| Crystal | System | Method | Remark | Result |
|---|---|---|---|---|
| α-cristobalite SiO2(101) surface with 4.9 single silanol groups per nm² | F atom (bonded to Ga) of intact adsorbed GaF3, surface coverage 0.61 nm⁻² | r²SCAN+rVV10 | - | interatomic distance between bonded F and Ga atoms 1.73 Å; height above the topmost non-hydrogen atom of the adsorbate-free surface 2.8 Å |
| fluorinated β-Ga2O3(010), with 2.9 terminal F and 8.7 bridging F per nm² | surface F atom (bonded to Ga; level with the surface's top heavy atom; one of 4 alike) | r²SCAN+rVV10 | the surface is metastable, as it has a lower form | interatomic distance between bonded F and Ga atoms 1.74 Å |